Computed values

Compound  Space group  System  Theory  Remark  Result
HfTa2NbC4  Pmm2, No. 25  -  optB88-vdW  -  density of states within about 0.2 eV of the Fermi level 0.323 states/eV per atom
ScTiMn4  F-43m  -  optB88-vdW  -  density of states within about 0.2 eV of the Fermi level 1.252 states/eV per atom; spin polarisation near the Fermi level 35.63 %; largest spin moment on one atom 0.497 μB
Au3Li  P4/mmm  on the lattice of Au3Zn  r2SCAN+SOC  -  density of states within about 0.2 eV of the Fermi level 0.290 states/eV per atom
AlB2-type ScZn2  -  -1% biaxial strain parallel to (0001)  GGA-PBEsol  -  density of states within about 0.2 eV of the Fermi level 0.688 states/eV per atom; mean Fermi velocity 4.748 10⁵ m/s; energy relative to the unstrained cell 2.373 meV/atom; mean in-plane stress, positive in tension -2.147 GPa
Mg2Y2Au2AgZn  P-4m2, No. 115  -  GGA-PBEsol  -  density of states within about 0.2 eV of the Fermi level 0.588 states/eV per atom; shear modulus (Hill average) 23.57 GPa; Young's modulus (Hill average) 64.62 GPa; elastic constant C11 118.6 GPa; elastic constant C12 59.73 GPa; elastic constant C13 71.42 GPa
ZrPtPdMg  F-43m, No. 216  -  LDA  -  density of states within about 0.2 eV of the Fermi level 0.613 states/eV per atom; mean Fermi velocity 5.437 10⁵ m/s
ZnPt5P  P4/mmm  -  vdW-DF-C09  -  density of states within about 0.2 eV of the Fermi level 0.435 states/eV per atom
BeCuGe2As4  I-42m, No. 121  -  r²SCAN  -  density of states within about 0.2 eV of the Fermi level 0.377 states/eV per atom
SrZn3Ag2  P6/mmm, No. 191  in the unit cell of SrAu3Ag2  GGA-PBEsol  -  density of states within about 0.2 eV of the Fermi level 0.475 states/eV per atom; Drude plasma energy (mean over directions) 6.326 eV; Drude plasma energy (in the basal plane) 6.020 eV; Drude plasma energy (along c) 6.897 eV; resistivity times mean free path, ρλ (mean over directions) 11.40 10⁻¹⁶ Ω m²; resistivity times mean free path, ρλ (in the basal plane) 12.01 10⁻¹⁶ Ω m²
Sc2TiSiC  P4/mmm  on the lattice of Sc2TiGaC  TASK  -  density of states within about 0.2 eV of the Fermi level 0.622 states/eV per atom
TaVMoS6  P3m1, No. 156  -  mBEEF  -  density of states within about 0.2 eV of the Fermi level 0.293 states/eV per atom; spin polarisation near the Fermi level 9.96 %; largest spin moment on one atom 1.235 μB
Ga2AlPSb2  P3m1, No. 156  -  MS-PBEl  -  density of states within about 0.2 eV of the Fermi level 0.031 states/eV per atom
Cu3Sn  P63/mmc, No. 194  -  AM05  doubtful  density of states within about 0.2 eV of the Fermi level 0.292 states/eV per atom
MoPt2Se4Te2  P-3m1  -  r2SCAN+SOC  doubtful: the run may have ended in a false, metastable or unconverged electronic or spin state  density of states within about 0.2 eV of the Fermi level 0.479 states/eV per atom; largest spin moment on one atom 0.093 μB; largest orbital moment on one atom, in size 0.012 μB
SrMgAgSi2  I-4m2, No. 119  -  LDA  -  density of states within about 0.2 eV of the Fermi level 0.219 states/eV per atom
CaNi2SiAs  I4mm, No. 107  -  TM  -  density of states within about 0.2 eV of the Fermi level 0.644 states/eV per atom
A15 Cr3Si  -  -1% biaxial strain parallel to (111)  r²SCAN  -  density of states within about 0.2 eV of the Fermi level 0.642 states/eV per atom; energy relative to the unstrained cell 3.754 meV/atom; mean in-plane stress, positive in tension -5.493 GPa
BaMnSi  P4/nmm, No. 129  -  HSEsol  -  density of states within about 0.2 eV of the Fermi level 0.424 states/eV per atom; spin polarisation near the Fermi level 7.01 %; largest spin moment on one atom 4.162 μB
CuInPbTe3Se  P1  -  r2SCAN+SOC  -  density of states within about 0.2 eV of the Fermi level 0.187 states/eV per atom
CrNbWN3  P3m1, No. 156  -  optB88-vdW  not the ground state; doubtful  density of states within about 0.2 eV of the Fermi level 0.651 states/eV per atom
HfAl2Si  I4/mmm, No. 139  -  GGA-PBEsol  -  density of states within about 0.2 eV of the Fermi level 0.387 states/eV per atom; mean Fermi velocity 5.905 10⁵ m/s; Drude plasma energy (mean over directions) 5.247 eV; Drude plasma energy (in the basal plane) 4.976 eV; Drude plasma energy (along c) 5.751 eV; resistivity times mean free path, ρλ (mean over directions) 12.01 10⁻¹⁶ Ω m²
CsCl-type CoSi  Pm-3m, No. 221  -  r2SCAN+SOC  -  density of states within about 0.2 eV of the Fermi level 0.516 states/eV per atom; largest spin moment on one atom 0.939 μB; largest orbital moment on one atom, in size 0.017 μB; energy relative to the P213 structure 155.8 meV/atom
PtAg3  Pm-3m, No. 221  -1% biaxial strain parallel to (111)  r²SCAN  -  density of states within about 0.2 eV of the Fermi level 0.283 states/eV per atom; mean Fermi velocity 9.834 10⁵ m/s; energy relative to the unstrained cell 2.434 meV/atom; mean in-plane stress, positive in tension -2.393 GPa
Ga3NAs2  P3m1, No. 156  -  r²SCAN  -  density of states within about 0.2 eV of the Fermi level 0.080 states/eV per atom